compound, space group, theory, remark, mixing enthalpy with respect to C2 CaZrNb₂O₈ and C2 SrZrNb₂O₈ [meV atom⁻¹]
SrCaZr2Nb4O16, C2, WC, doubtful: it includes the strain energy of another functional's geometry, 1.357